Simulation summary

the study of adsorption in HSE06 (starting from r²SCAN's structures) run on CaFe2O4 in Cmcm, (130) surface finished: adsorption energy of OH by HSE06 = 1.42 eV
the study of adsorption in HSE06 (starting from r²SCAN's structures) run on wolframite-type GaTaO4, (010) slab, slab: large finished: adsorption energy of OH by HSE06 = 2.32 eV
the study of adsorption in HSE06 (starting from r²SCAN's structures) run on Fe2Mo3O12 in P2_1/c, No. 14, (001) slab finished: adsorption energy of OH by HSE06 = 2.48 eV
the study of adsorption in HSE06 (starting from r²SCAN's structures) run on GaAlO3 in Pna21, (010) surface finished: adsorption energy of OH by HSE06 = 0.46 eV
the study of adsorption in HSE06 (starting from r²SCAN's structures) run on GaRhO3 in C2/m, No. 12, (100) slab, slab: large finished: adsorption energy of OH by HSE06 = 0.58 eV
the study of adsorption in HSE06 (starting from r²SCAN's structures) run on orthorhombic Y2Mo3O12 in Pbcn, No. 60, (100) slab finished: adsorption energy of OH by HSE06 = 2.23 eV
the study of adsorption in HSE06 (starting from r²SCAN's structures) run on RbNb3O8 in P2_1/m, No. 11, (001) slab, slab: large finished: adsorption energy of OH by HSE06 = 2.44 eV
the study of adsorption in HSE06 (starting from r²SCAN's structures) run on NiSnO3 in R-3, (0001) surface, slab: large finished: adsorption energy of OH by HSE06 = 1.47 eV
the study of adsorption in HSE06 (starting from r²SCAN's structures) run on Bi2Ga4O9 in Pbam, (001) surface, slab: large finished: adsorption energy of OH by HSE06 = 2.22 eV
the study of adsorption in HSE06 (starting from r²SCAN's structures) run on TiO2(B) in C2/m, (001) surface, slab: large finished: adsorption energy of OH by HSE06 = 2.43 eV
the study of adsorption in HSE06 (starting from r²SCAN's structures) run on TiNi2Cu in P6_3/mmc, No. 194, (0001) slab (remark: on one of two sides that nearly tie) finished: adsorption energy of OH by HSE06 = 0.09 eV
the study of adsorption in HSE06 (starting from r²SCAN's structures) run on LiZn2GaO4 in Pmn2_1, No. 31, (110) slab, slab: large finished: adsorption energy of OH by HSE06 = 2.02 eV
the study of adsorption in HSE06 (starting from r²SCAN's structures) run on NiZrW3O12 in R-3, No. 148, (01-12) slab, slab: large finished: adsorption energy of OH by HSE06 = 1.57 eV
the study of adsorption in HSE06 (starting from r²SCAN's structures) run on Cr3Mo2O12 in Pbcn, No. 60, (100) slab, slab: large finished: adsorption energy of OH by HSE06 = 2.34 eV
the study of adsorption in HSE06 (starting from r²SCAN's structures) run on columbite-type ZnV2O6, (010) slab finished: adsorption energy of OH by HSE06 = 2.22 eV
the study of adsorption in HSE06 (starting from r²SCAN's structures) run on Na2Nb4Mo2O17 in P321, (0001) surface, slab: large finished: adsorption energy of OH by HSE06 = 2.61 eV
the study of adsorption in HSE06 (starting from r²SCAN+rVV10's structures) run on PtAgAu4 in Cmcm, (001) surface, slab: large finished: adsorption energy of OH by HSE06 = 1.37 eV, adsorption energy of OOH by HSE06 = 4.97 eV, adsorption energy of OH less that of OOH by HSE06 = -3.59 eV
the study of adsorption in HSE06 (starting from r²SCAN's structures) run on GdCuO2 in R-3m, No. 166, (01-12) slab finished: adsorption energy of OH by HSE06 = 0.32 eV
the study of adsorption in HSE06 (starting from r²SCAN's structures) run on ilmenite-type NiMnO3 in R-3, (0001) surface, slab: large finished: adsorption energy of OH by HSE06 = 1.36 eV
the study of adsorption in HSE06 (starting from r²SCAN's structures) run on mullite-type Bi2Al4O9, (001) slab, slab: large finished: adsorption energy of OH by HSE06 = 2.12 eV
the study of adsorption in HSE06 (starting from r²SCAN's structures) run on kyawthuite (BiSbO4), (100) slab, slab: large finished: adsorption energy of OH by HSE06 = 2.39 eV
the study of adsorption in HSE06 (starting from r²SCAN's structures) run on Sn5Ta4O15 in P-3m1, No. 164, (0001) slab, slab: large finished: adsorption energy of OH by HSE06 = 1.60 eV
the study of adsorption in HSE06 (starting from r²SCAN's structures) run on CaGe2O5 in Pbam, (201) surface, slab: large finished: adsorption energy of OH by HSE06 = 1.62 eV
the study of adsorption in HSE06 (starting from r²SCAN's structures) run on MnGa3O6 in P-1, No. 2, (100) slab, slab: large finished: adsorption energy of OH by HSE06 = 1.50 eV
the study of adsorption in HSE06 (starting from r²SCAN's structures) run on Pb5O8 in C2/m, No. 12, (100) slab, slab: large finished: adsorption energy of OH by HSE06 = 2.35 eV
the study of adsorption in HSE06 (starting from r²SCAN's structures) run on thortveitite-type Sc2Si2O7, (110) slab, slab: large finished: adsorption energy of OH by HSE06 = 2.08 eV
the study of adsorption in HSE06 (starting from r²SCAN's structures) run on spinel MgGa2O4 in Fd-3m, No. 227, (100) slab, slab: large finished: adsorption energy of OH by HSE06 = 2.19 eV
the study of adsorption in HSE06 (starting from r²SCAN's structures) run on ε-Bi2O3, (110) slab, slab: large finished: adsorption energy of OH by HSE06 = 2.09 eV
the study of adsorption in HSE06 (starting from r²SCAN's structures) run on FeGa3O6 in P-1, No. 2, (100) slab, slab: large finished: adsorption energy of OH by HSE06 = 2.38 eV
the study of adsorption in HSE06 (starting from r²SCAN's structures) run on KAgSc2V4O14 in Pc, No. 7, (010) slab, slab: large finished: adsorption energy of OH by HSE06 = 1.45 eV
the study of adsorption in HSE06 (starting from r²SCAN's structures) run on Gd2TiO5 in Pnma, No. 62, (210) slab, slab: large finished: adsorption energy of OH by HSE06 = 1.88 eV